DFT results

Hf(MeCp)(NH3) adsorbed on Hf/N-terminated HfN(100) / rev-vdW-DF2 (remark: the program warned about an electronic state) / hafnium–nitrogen bond length in the adsorbate 2.34 Å